Compound	System	Method	Mean qB(Gd) [e]	Mean qB(Zr) [e]	Mean qB(O) [e]
polar Pca2₁ phase of ZrO2 with 6.25 cat.% Gd and compensating vacancies on 1.56% of O sites	epitaxial constraint: polar phase (001), biaxial strain 0%, orientation of lowest energy for this phase, 1 SQS, Zr30Gd2O63	r²SCAN+rVV10	2.21	2.69	-1.35